| formula | space group | system | functional | remark | result |
|---|---|---|---|---|---|
| low-density amorphous InGaZnO4 (5.53 g/cm³) | - | O atom (of a hydroxyl; neighbours In at 2.18 Å (which has 6 O), In at 2.25 Å (6 O); H at 0.967 Å; 0.97 Å from the defect) at interstitial H (charge +1; as a hydroxyl; nearest metals In at 2.7 Å, In at 2.8 Å, In at 3.0 Å, Ga at 3.2 Å and Ga at 3.3 Å) | HSE06 ΔSCF on r2SCAN geometries | a learned potential made the glass; includes a lasting rearrangement of the glass; without the cell's charged background, about 0.2 eV higher per unit of positive charge | ΔEB(O 1s) with respect to the pristine-film O average 0.91 eV |
| amorphous Ga-Zn oxide (Ga:Zn = 5:1) | - | O atom (neighbours Ga at 1.81 Å (which has 4 O), Ga at 1.88 Å (4 O), Ga at 1.88 Å (5 O)), defect-free, quenched sample 5 | LAK ΔSCF on r2SCAN geometries | not checked against measurements; a learned potential made the glass | ΔEB(O 1s) with respect to the pristine-film O average 0.16 eV |
| amorphous oxide with a metal composition of In:Ga:Zn = 1:4:1 | - | O atom (of a hydroxyl; neighbours Ga at 2.00 Å (which has 5 O), Zn at 2.00 Å (4 O), Zn at 2.12 Å (4 O); H at 0.981 Å; 0.98 Å from the defect) at interstitial H (charge -1; as a hydroxyl; nearest metals Zn at 2.4 Å, Ga at 2.5 Å, Zn at 2.6 Å, Ga at 2.6 Å and In at 3.1 Å) | LAK ΔSCF on r2SCAN geometries | a learned potential made the glass; metals trap two of the electrons, and in HSE06 such forms are almost never as stable as charge +1; includes a lasting rearrangement of the glass; without the cell's charged background, about 0.2 eV higher per unit of positive charge | ΔEB(O 1s) with respect to the pristine-film O average 1.19 eV |
| amorphous oxide with a metal composition of In:Ga:Zn = 2:1:2 | - | O atom (neighbours Ga at 1.82 Å (which has 4 O), Zn at 2.02 Å (3 O), In at 2.31 Å (6 O), In at 2.42 Å (6 O); 3.15 Å from the defect) at an O vacancy holding one H (charge +1; as H on metal; the missing O was bonded to 3 In and 1 Zn; nearest metals In at 1.8 Å, Zn at 2.0 Å, In at 2.2 Å, Ga at 3.5 Å and Zn at 3.7 Å) | HSE06 ΔSCF on r2SCAN geometries | not checked against measurements; a learned potential made the glass; includes a lasting rearrangement of the glass; without the cell's charged background, about 0.2 eV higher per unit of positive charge | ΔEB(O 1s) with respect to the pristine-film O average 0.24 eV |
| amorphous Ga-Zn oxide (Ga:Zn = 1:1) | - | O atom (neighbours Ga at 1.82 Å (which has 4 O), Ga at 1.84 Å (4 O), Zn at 2.01 Å (4 O); 2.84 Å from the defect) at an O vacancy holding one H (charge +1; as H on metal; the missing O was bonded to 2 Ga and 1 Zn; nearest metals Ga at 1.8 Å, Zn at 2.0 Å, Ga at 2.8 Å, Ga at 3.5 Å and Ga at 3.6 Å) | r2SCAN ΔSCF | not checked against measurements; a learned potential made the glass; without the cell's charged background, about 0.2 eV higher per unit of positive charge | ΔEB(O 1s) with respect to the pristine-film O average 0.29 eV |
| c-indium sesquioxide | - | defect pair of substitutional Ti on the In site and a missing In atom, charge -2, on the In site with 6 O at 2.18 Å and the In site with 6 O at 2.13 to 2.23 Å, atom: O with 3 In at 2.04 to 2.13 Å, 2.5 Å from the defect | PBEsol ΔSCF on r2SCAN geometries | such values missed their lab check | ΔBE(O 1s) vs. defect-free bulk -1.44 eV |
| orthorhombic Hf0.5Zr0.5O2 film between (001)-oriented tungsten electrodes | - | O atom (bonded to 2 Zr at 2.17 to 2.28 Å, 1 Hf at 2.21 Å and 1 La at 2.54 Å; bonded to the added La; 4.0 Å into the orthorhombic Hf0.5Zr0.5O2 from the electrode's outer plane that the polarization points towards) at La on Hf's site (2.4 Å into the orthorhombic Hf0.5Zr0.5O2 from the electrode's outer plane that the polarization points towards) in a stack | LAK ΔSCF on r2SCAN geometries | atoms' shifts narrowly missed their lab check; one small model of the interface | O 1s chemical shift relative to the same atom in the absence of the defect -0.22 eV |
| bare monoclinic HfO2(001) | - | O atom (bonded to C, and to Hf of the surface) of intact adsorbed CO2, coverage 0.95 per nm² | HSE06 ΔSCF on r2SCAN+rVV10 geometries | not checked against measurements; the surface is metastable, as it has a lower form | O 1s binding energy minus that of O bonded to C in gaseous CO2 -3.36 eV |
| amorphous HfO2 on amorphous InGaZnO4 | - | O atom (bonded to 1 Zn at 1.91 Å and 2 In at 2.04 to 2.14 Å; 5.2 Å from the defect's centre; 5.3 Å into the amorphous InGaZnO4 from the interface) at a Ga vacancy with added 2 H (charge +2; spin moment 1 μB; 2.3 Å into the amorphous InGaZnO4 from the interface) in a stack | HSE06 ΔSCF | atoms' shifts narrowly missed their lab check; one small model of the interface; the mean of any spin-split line; includes a wider rearrangement of the stack; atoms move off their sites | O 1s chemical shift relative to the same atom in the absence of the defect 0.02 eV |
| SiO2/4H-SiC(11-20) interface | - | O atom (bonded to 3 Si at 1.82 to 1.84 Å; 0.3 Å from the defect's centre; 2.5 Å into the 4H-SiC from the interface) at a C vacancy (charge +1; spin moment 1 μB; 2.2 Å into the 4H-SiC from the interface) in a stack | HSE06 ΔSCF | atoms' shifts narrowly missed their lab check; one small model of the interface; the mean of any spin-split line; atoms move off their sites; includes this model's interface dipole | O 1s XPS peak shift toward higher binding energy from the average position inside the amorphous SiO2 before the defect is introduced 1.32 eV |
| (0001)-oriented β-Si3N4 with surface concentrations of 6.0 × 10¹⁴ NH2/cm² and 6.0 × 10¹⁴ NH/cm² | - | O atom (in C4H10O2Sb; bonded to C and Sb; one of 2 alike) of the adsorbed product of the step N-H* + Sb(OEt)3 → N-Sb(OEt)2* + EtOH, surface coverage 0.67 nm⁻² | r2SCAN ΔSCF on r2SCAN+rVV10 geometries | not checked against measurements; the product may have lower forms; less sure, as electrons probably drifted into a level that the hole pulls down | core-level O 1s binding-energy shift (relative to O bonded to C and Sb in gaseous Sb(OEt)3) -1.65 eV; final-state (screening) part of the O 1s shift (relative to O bonded to C and Sb in gaseous Sb(OEt)3) -1.01 eV |
| amorphous oxide with a metal composition of In:Ga:Zn = 5:1:3 | - | O atom (neighbours Zn at 1.96 Å (which has 3 O), Zn at 2.05 Å (5 O), In at 2.13 Å (6 O), In at 2.28 Å (5 O); 2.53 Å from the defect) at an O vacancy with one H 3.0 Å away (charge -1; as H on metal; the missing O was bonded to 1 Ga and 2 Zn; the metals nearest to the vacant site are Ga at 1.6 Å, Zn at 1.7 Å, Zn at 2.0 Å, Zn at 3.0 Å and Zn at 3.2 Å) | r2SCAN ΔSCF | not checked against measurements; a learned potential made the glass; it may ionize in a larger cell; metals trap two of the electrons, and in HSE06 such forms are almost never as stable as charge +1; without the cell's charged background, about 0.2 eV higher per unit of positive charge | ΔEB(O 1s) with respect to the pristine-film O average -0.60 eV |
| hydroxylated α-quartz SiO2(0001) (9.7 geminal OH/nm²) | - | O atom (in a molecule with no bond to the surface; bonded to H and C; accepting an H bond from O, donating an H bond to O) of intact adsorbed iPrOH, surface coverage 0.70 nm⁻² | r2SCAN ΔSCF on r2SCAN+rVV10 geometries | not checked against measurements | oxygen 1s core-level binding-energy shift relative to O bonded to H and C in gaseous iPrOH -0.28 eV; initial-state part of the O 1s shift (relative to O bonded to H and C in gaseous iPrOH) 0.89 eV; final-state (screening) part of the O 1s shift (relative to O bonded to H and C in gaseous iPrOH) -1.17 eV |
| amorphous oxide with a metal composition of In:Ga:Zn = 5:1:6 | - | O atom (neighbours Zn at 1.98 Å (which has 3 O), In at 2.05 Å (3 O), In at 2.20 Å (6 O), Zn at 2.38 Å (5 O); 2.9 Å from the defect) at an O vacancy holding one H (charge -1; as H on metal; the missing O was bonded to 1 In and 2 Zn; nearest metals Zn at 1.9 Å, Zn at 2.0 Å, In at 2.4 Å, In at 2.7 Å and Zn at 2.8 Å) | r2SCAN ΔSCF | not checked against measurements; a learned potential made the glass; metals trap two of the electrons, and in HSE06 such forms are almost never as stable as charge +1; without the cell's charged background, about 0.2 eV higher per unit of positive charge | ΔEB(O 1s) with respect to the pristine-film O average -0.10 eV |
| a-HfO2 between two TiN(001) contacts | - | O atom (bonded to 2 Hf at 2.03 to 2.17 Å and 1 Ti at 2.15 Å; bonded to the added Ti; 4.3 Å into the amorphous HfO2 from the electrode's outer plane) at Ti on Hf's site (2.1 Å into the amorphous HfO2 from the electrode's outer plane) in a stack | LAK ΔSCF on r2SCAN geometries | atoms' shifts narrowly missed their lab check; one small model of the interface; the stack has a lower, rebuilt form; the shift's zero is unsure by a few tenths of an eV | O 1s XPS peak shift toward higher binding energy relative to the mean line of defect-free a-HfO2 at 3–5.5 Å from the metal -0.31 eV |
| amorphous indium gallium oxide with an atomic In:Ga ratio of 2:1 | - | O atom (of a hydroxyl; neighbours Ga at 1.86 Å (which has 5 O), Ga at 1.96 Å (6 O); H at 1.014 Å; 1.01 Å from the defect) at an O vacancy holding two H (charge +2; as one H on metal and a hydroxyl; the missing O was bonded to 1 In and 2 Ga; nearest metals Ga at 1.8 Å, Ga at 2.0 Å, In at 2.6 Å, In at 3.3 Å and In at 3.3 Å) | LAK ΔSCF on r2SCAN geometries | a learned potential made the glass; includes a lasting rearrangement of the glass; without the cell's charged background, about 0.2 eV higher per unit of positive charge | ΔEB(O 1s) with respect to the pristine-film O average 1.40 eV |
| adsorbate-free Cu(100) | - | O atom (bonded to H and C) of intact adsorbed HCOOH, surface coverage 0.99 nm⁻² | r2SCAN ΔSCF on r2SCAN+rVV10 geometries | not checked against measurements | O 1s CLS with the bare substrate's work function added, vs. gaseous HCOOH (O site bonded to H and C) -2.41 eV; initial-state part of the O 1s shift (relative to O bonded to H and C in gaseous HCOOH, after adding the adsorbate-free surface's work function) 0.89 eV; final-state (screening) part of the O 1s shift (relative to O bonded to H and C in gaseous HCOOH, after adding the adsorbate-free surface's work function) -3.30 eV |
| a-SiO2/a-InGaZnO4 stack (model 2) | - | O atom (bonded to 1 H at 0.97 Å, 2 In at 2.14 to 2.20 Å and 1 Zn at 2.21 Å; bonded to the added H; 0.6 Å into the amorphous InGaZnO4 from the interface) at a Ga vacancy with added H (charge -2; 1.1 Å into the amorphous InGaZnO4 from the interface) in a stack | PBEsol ΔSCF on HSE06 geometries | atoms' shifts narrowly missed their lab check; one small model of the interface; includes a wider rearrangement of the stack; atoms move off their sites | O 1s XPS peak shift toward higher binding energy from the average position inside the amorphous InGaZnO4 before the defect is introduced 0.84 eV; initial-state O 1s CLS vs. the mean line of the defect-free a-InGaZnO4 interior 0.02 eV; core-hole screening part of the oxygen 1s XPS peak shift from the mean position inside the defect-free amorphous InGaZnO4 layer 0.82 eV |
| amorphous In3GaZn2O8 capped with amorphous HfO2 | - | added O atom (bonded to 3 Hf at 2.08 to 2.27 Å; 2.7 Å into the amorphous HfO2 from the interface) at interstitial O (charge -2; 2.7 Å into the amorphous HfO2 from the interface) in a stack | PBEsol ΔSCF on HSE06 geometries | atoms' shifts narrowly missed their lab check; one small model of the interface; includes a wider rearrangement of the stack; atoms move off their sites | O 1s XPS peak shift toward higher binding energy from the average position inside the amorphous HfO2 before the defect is introduced -0.46 eV; initial-state O 1s CLS vs. the mean line of the defect-free a-HfO2 interior -0.34 eV; core-hole screening part of the oxygen 1s XPS peak shift from the mean position inside the defect-free amorphous HfO2 layer -0.12 eV |
| Al2O3-covered GaN(0001) | - | O atom (bonded to 3 Al at 1.75 to 1.82 Å; 2.6 Å from the defect's centre; 3.3 Å into the amorphous Al2O3 from the interface at the N face (000-1) of GaN) at interstitial H (charge -1; 3.2 Å into the amorphous Al2O3 from the interface at the N face (000-1) of GaN) in a stack | r2SCAN ΔSCF on HSE06 geometries | atoms' shifts narrowly missed their lab check; one small model of the interface; the glass has partly ordered; includes a wider rearrangement of the stack | O 1s chemical shift relative to the same atom in the absence of the defect -0.63 eV |
| adsorbate-free Al(111) | - | O atom (bonded to C, and to Al of the surface; one of 2 alike) of intact adsorbed CO2, surface coverage 0.91 nm⁻² | r2SCAN ΔSCF on r2SCAN+rVV10 geometries | not checked against measurements; at best metastable, as a reacted form is lower | O 1s binding energy shift relative to O bonded to C in gas-phase CO2 (work function of the adsorbate-free surface added) -6.27 eV; O 1s BE shift, initial-state part (adsorbate-free surface WF added, reference: O bonded to C in gas-phase CO2) -1.63 eV; O 1s BE shift due to final-state effects, referenced to O bound to C in CO2 vapor (WF of the adsorbate-free surface added to the BE) -4.64 eV |
| amorphous oxide with a metal composition of In:Ga:Zn = 1:3:6 | - | O atom (neighbours Ga at 1.86 Å (which has 4 O), Ga at 1.88 Å (4 O), Zn at 1.90 Å (4 O)), quenched, defect-free, sample ID 5 | r2SCAN ΔSCF | not checked against measurements; a learned potential made the glass | ΔEB(O 1s) with respect to the pristine-film O average 0.67 eV |
| amorphous indium zinc oxide with an atomic In:Zn ratio of 2:1 | - | O atom (neighbours In at 2.09 Å (which has 5 O), In at 2.15 Å (6 O), In at 2.18 Å (5 O), In at 2.31 Å (6 O); 2.48 Å from the defect) at an O vacancy (charge +2; the missing O was bonded to 4 In; nearest metals In at 2.1 Å, In at 2.3 Å, In at 2.5 Å, In at 2.6 Å and In at 3.3 Å) | LAK ΔSCF on r2SCAN geometries | not checked against measurements; a learned potential made the glass; without the cell's charged background, about 0.2 eV higher per unit of positive charge | ΔEB(O 1s) with respect to the pristine-film O average 0.12 eV |
| bare MgO(100) surface | - | O atom (bonded to C and Ti, and to Mg of the surface; one of 4 alike) of intact adsorbed Ti(OiPr)4, surface coverage 0.57 nm⁻² | HSE06 ΔSCF on r2SCAN+rVV10 geometries | not checked against measurements | O 1s BE shift vs. O bound to C and Ti in TTIP vapor -0.90 eV |
| amorphous gallium zinc oxide with an atomic Ga:Zn ratio of 2:1 | - | O atom (neighbours Ga at 1.87 Å (which has 4 O), Ga at 1.89 Å (4 O), Ga at 1.92 Å (5 O)), quenched, defect-free, sample ID 6 | HSE06 ΔSCF on r2SCAN geometries | not checked against measurements; a learned potential made the glass | ΔEB(O 1s) with respect to the pristine-film O average 0.50 eV |
| amorphous indium zinc oxide with an atomic In:Zn ratio of 1:5 | - | O atom (neighbours Zn at 1.92 Å (which has 4 O), Zn at 1.95 Å (3 O), Zn at 2.04 Å (4 O), Zn at 2.08 Å (4 O); 3.32 Å from the defect) at an O vacancy (charge 0; the missing O was bonded to 1 In and 3 Zn; nearest metals Zn at 1.7 Å, In at 1.8 Å, Zn at 2.1 Å, Zn at 2.2 Å and Zn at 3.2 Å) | LAK ΔSCF on r2SCAN geometries | not checked against measurements; a learned potential made the glass; includes a lasting rearrangement of the glass | ΔEB(O 1s) with respect to the pristine-film O average 0.54 eV |
| bare Ni(111) | - | O atom (in CO; bonded to C) of the adsorbed product of the step CoCp(CO)2 → Co(C5H5)(CO)* + CO*, coverage 1.20 per nm² | RPBE ΔSCF on r2SCAN+rVV10 geometries | not checked against measurements; the product may have lower forms | ΔEB(O 1s) + Φ(adsorbate-free surface), relative to gaseous (C5H5)Co(CO)2, O bonded to C -3.20 eV |
| tetragonal SrTiO3 | I4/mcm | Ag on Ti's site, charge -3, atom: O with 1 Ti at 1.78 Å, 1 Ag at 2.22 Å and 4 Sr at 2.49 to 3.09 Å, 2.2 Å from the defect | HSE06 ΔSCF on r2SCAN geometries | such values missed their lab check | O 1s binding energy shift with respect to the corresponding site in the pristine bulk -0.37 eV; ΔEB(O 1s) relative to the perfect-crystal O site average -0.37 eV |
| monoclinic ZrO2(010) slab contacted on both sides by TiN(001), with a surplus of 5.5 O atoms nm⁻² | - | O atom (bonded to 1 Mg at 1.99 Å and 2 Zr at 2.00 to 2.05 Å; bonded to the added Mg; 4.2 Å into the monoclinic ZrO2(010) from the electrode's outer plane) at Mg on Zr's site (3.2 Å into the monoclinic ZrO2(010) from the electrode's outer plane) in a stack | LAK ΔSCF on r2SCAN geometries | atoms' shifts narrowly missed their lab check; one small model of the interface; includes a wider rearrangement of the stack | O 1s chemical shift relative to the same atom in the absence of the defect -0.13 eV |
| amorphous gallium zinc oxide with an atomic Ga:Zn ratio of 1:5 | - | O atom (neighbours Ga at 1.89 Å (which has 4 O), Zn at 1.92 Å (3 O), Zn at 2.15 Å (4 O), Zn at 2.25 Å (5 O)), quenched, defect-free, sample ID 3 | r2SCAN ΔSCF | not checked against measurements; a learned potential made the glass | ΔEB(O 1s) with respect to the pristine-film O average 0.57 eV |
| bare β-Ga2O3(010) | - | O atom (bonded to C, and to Ga of the surface; accepting an H bond from O) of intact adsorbed hexafluoroacetylacetone (enol), coverage 0.73 per nm² | r2SCAN ΔSCF on r2SCAN+rVV10 geometries | not checked against measurements; the surface is metastable, as it has a lower form; at best metastable, as a reacted form is lower; a bond of the surface opens | ΔEB(O 1s) vs. O bonded to C in gas-phase Hhfac -0.56 eV; initial-state part of the O 1s shift (relative to O bonded to C in gaseous Hhfac) 0.58 eV; final-state part of the O 1s core-level shift relative to O bonded to C in gas-phase Hhfac -1.14 eV |
| film of SiO2 on (001) Si0.75Ge0.25 fully strained to Si | - | O atom (bonded to 2 Si at 1.57 to 1.75 Å with an angle of 136°; 2.3 Å from the defect's centre; 3.1 Å into the amorphous SiO2 from the interface) at interstitial H (charge -1; 4.5 Å into the amorphous SiO2 from the interface) in a stack | HSE06 ΔSCF | atoms' shifts narrowly missed their lab check; one small model of the interface; the alloy is an ordered stand-in | O 1s chemical shift relative to the same atom in the absence of the defect -2.71 eV |